At the HISS level, In2ZnSiN4 (Pm) shows a calculated VBM–CBM gap of 2.47 eV.
At the DFT (LDA) level, HfPtAgCu (I-4m2) shows a calculated VBM–CBM gap of 0.00 eV.